Simulation summary

Compound & Symmetry & System & Functional & Remark & Result \\
\hline
2H-AlN & - & defect pair of a Sc-for-Al substitution and an Al-site vacancy (ScAl–VAl), charge -1, spin 1, about Cs symmetry, nucleus: Al with 4 N at 1.87 to 1.90 Å, 1.87 Å from the atom with the most spin, mean of 2 alike & PBEsol on HSE06 geometries & the isotropic part lacks core polarization & isotropic component of the aluminum-27 hyperfine interaction -11.3 MHz; ²⁷Al anisotropic hyperfine constant b (A∥ = a + 2b) 0.51 MHz \\
cubic ZnTe & F-43m, no. 216 & Bi-for-Zn substitution (BiZn) & DD-RSH-CAM & a charge may not be stable; a further charge may be stable & lowest stable charge state q -3 e \\
W(110) surface with θ_O = 0.5 ML in threefold hollow sites and (2×1) order & - & recoil ejection of W from the surface, outward normal recoil of W (10 W-W, 1 W-O surface bonds, depth 1.20 Å below the top atom), cell area 1.13 nm², 0 K & r2SCAN+rVV10 on r2SCAN geometries & the same calculation in r2SCAN missed its lab check on differences between elements' cohesive energies; the free atom's calculated spin isn't the real one's & rigid dissociation energy for loss of neutral W (no atoms relaxed) 10.38 eV \\
amorphous Ga-Zn mixed oxide with a molar Ga-to-Zn ratio of 1:2 & - & O atom (bonded to 2 Ga and 1 Zn at 1.84 to 2.02 Å), non-defective cell, melt-quench realization 6 & r2SCAN with semicore states & such values missed their lab check; a learned potential made the glass & oxygen-17 quadrupolar coupling C_Q 4.34 MHz \\